DFT results

PBEsol+D3(BJ) gives hexagonal SrMg<sub>6</sub>Au<sub>4</sub> [#187] a density of states within about 0.4 eV of the Fermi level of 0.438 states/eV per atom.
DFT-LDA predicts that neutral antisite W on the Ta sublattice (W<sub>Ta</sub>) (site 2 of 2) in orthorhombic Ta<sub>2</sub>NbWS<sub>8</sub> [#25] (24-atom cell) has a density of states within about 0.4 eV of the Fermi level of 0.527 states/eV per atom.